## isolated Ru(ads) on biaxially strained Cu(111) (ε = −3%, compressive)
transition-state theory on RPBE with r2SCAN+rVV10's prefactor results
remark: not checked against measurements; only a scale, as the barrier is under 3 kT
hopping rate per path in the easiest direction at 25 °C: 3.8e+11 s⁻¹
hopping rate per path in the easiest direction at 100 °C: 5.1e+11 s⁻¹
hopping rate per path in the easiest direction at 250 °C: 7e+11 s⁻¹
hopping rate per path in the easiest direction at 400 °C: 8.3e+11 s⁻¹

## isolated Cu adatom on Mo(110) with 25% Ru in the top layer
transition-state theory on RPBE with r2SCAN+rVV10's prefactor results
remark: not checked against measurements; the added element's arrangement is assumed
hopping rate per path in the easiest direction at 25 °C: 2.3e+07 s⁻¹
hopping rate per path in the easiest direction at 100 °C: 2.2e+08 s⁻¹
hopping rate per path in the easiest direction at 250 °C: 2.9e+09 s⁻¹
hopping rate per path in the easiest direction at 400 °C: 1.2e+10 s⁻¹

## single Ru adatom on Pd_1ML/Ru(0001) (pseudomorphic)
transition-state theory on RPBE with r2SCAN+rVV10's prefactor results
remark: not checked against measurements; the added element's arrangement is assumed
hopping rate per path in the easiest direction at 25 °C: 2.3e+10 s⁻¹
hopping rate per path in the easiest direction at 100 °C: 5.5e+10 s⁻¹

## a single Mo adatom on Co(0001) with Cr in a quarter of its top layer
transition-state theory on RPBE results
remark: not checked against measurements; the added element's arrangement is assumed
hopping rate per path in the easiest direction at 25 °C: 18000 s⁻¹
hopping rate per path in the easiest direction at 100 °C: 860000 s⁻¹
hopping rate per path in the easiest direction at 250 °C: 7e+07 s⁻¹
hopping rate per path in the easiest direction at 400 °C: 8e+08 s⁻¹

## a single Mo adatom on Ir(100)
transition-state theory on r2SCAN+rVV10 results
remark: this method missed its lab check on barriers
hopping rate per path in the easiest direction at 25 °C: 5.3e-11 s⁻¹
hopping rate per path in the easiest direction at 100 °C: 2.1e-06 s⁻¹
hopping rate per path in the easiest direction at 250 °C: 0.35 s⁻¹
hopping rate per path in the easiest direction at 400 °C: 280 s⁻¹

## a single Ru adatom on W(110) with Cu in a quarter of its top layer
transition-state theory on r2SCAN+rVV10 results
remark: not checked against measurements; the added element's arrangement is assumed
hopping rate per path in the easiest direction at 25 °C: 3.4e-09 s⁻¹
hopping rate per path in the easiest direction at 100 °C: 5.3e-05 s⁻¹
hopping rate per path in the easiest direction at 250 °C: 3.2 s⁻¹
hopping rate per path in the easiest direction at 400 °C: 1400 s⁻¹